* RuSi (Pm-3m), in shear on (001) along [100], other stresses relaxed: DFT-r2SCAN (remark: past the first instability in r2SCAN) strain perpendicular to the slip plane at a shear strain of 14% 0.6 %, strain perpendicular to the slip plane at a shear strain of 17.5% 1.0 %, strain perpendicular to the slip plane at a shear strain of 21% 1.6 %, strain perpendicular to the slip plane at a shear strain of 24.5% 2.3 %, strain perpendicular to the slip plane at a shear strain of 28% 3.6 %, strain perpendicular to the slip plane at a shear strain of 31.5% 5.7 %
* scandium trialuminide (Al3Sc) (Pm-3m, #221), AuCu₃-type structure, shear strain on (001) in [100], with all other stresses allowed to relax: DFT-r2SCAN strain perpendicular to the slip plane at a shear strain of 21% 4.6 %
* indium monoarsenide (InAs) (F-43m, #216), sheared along [1-10] on (111), cell otherwise free to relax: DFT-r2SCAN strain perpendicular to the slip plane at a shear strain of 1.4% 0.0 %, strain perpendicular to the slip plane at a shear strain of 3.5% 0.0 %, strain perpendicular to the slip plane at a shear strain of 7% 0.0 %, strain perpendicular to the slip plane at a shear strain of 10.5% 0.1 %, strain perpendicular to the slip plane at a shear strain of 14% 0.1 %, strain perpendicular to the slip plane at a shear strain of 17.5% 0.0 %
* Si3N4 (P31c), α-Si3N4-type structure, in shear on (11-20) along [0001], other stresses relaxed: DFT-r2SCAN (remark: the indices depend on the axes' setting, which may be turned 180° about c from the usual one) strain perpendicular to the slip plane at a shear strain of 1.4% -0.1 %, strain perpendicular to the slip plane at a shear strain of 3.5% -0.2 %, strain perpendicular to the slip plane at a shear strain of 7% -0.3 %, strain perpendicular to the slip plane at a shear strain of 10.5% -0.4 %, strain perpendicular to the slip plane at a shear strain of 14% -0.4 %, strain perpendicular to the slip plane at a shear strain of 17.5% -0.3 %